Calculated properties

We ran DFT (r2SCAN) on Ga₂Ge₂InRhSc₃ (Amm2) and found that its states at the Fermi level is 0.28 per eV per atom.
When Cr₂Li₂N₈OSr₆ (P1̄) is calculated with DFT (r2SCAN), the r2SCAN gap without the coupling is 2.01 eV.
We ran DFT (r2SCAN) on Al₈Co₂Pr (Pbam) and found that its plasma frequency is 2.41 eV, its rms Fermi velocity is 3.08 ×10⁵ m/s, its resistivity times mean free path is 29.2 ×10⁻¹⁶ Ω m², its lowest plasma frequency is 1.55 eV, its highest plasma frequency is 3.20 eV and its resistivity times mean free path along best axis is 19.5 ×10⁻¹⁶ Ω m².
We ran r2SCAN+rVV10 on C7H3O2N2Cl (P-1) and found that its electron density of states mass is 14 m_e, its effective density of conduction states at 300 K is 1.3e+21 per cm³, its distance to the next conduction band is 0.00 eV, its hole mass is 3.6 m_e, its hole density of states mass is 5.1 m_e and its effective density of valence states at 300 K is 2.9e+20 per cm³.